r²SCAN ΔSCF on r²SCAN+rVV10 geometries gives a surface Rh atom (bonded to H and 9 Rh, and to C and Pt of the adsorbate; 0.1 Å above the adsorbate-free surface's top heavy atom) beside intact adsorbed Pt(MeCp)Me3 on bare Rh(111) (coverage 1.01 per nm²) (remark: its lab check passed, but had no case like this; partly dissociated, with a bond stretched by over 18%) a Rh 3d5/2 core-level binding energy (CLBE, Fermi-level reference, aligned to one measured peak) of 307.13 eV, a Rh 3d5/2 chemical shift referenced to the substrate's own Rh 3d5/2 line of -0.09 eV, a Rh 3d5/2 XPS shift due to initial-state effects, measured from the substrate's own peak of -0.17 eV and a final-state relaxation term in BE(Rh 3d5/2) − BE(substrate Rh 3d5/2) of 0.08 eV.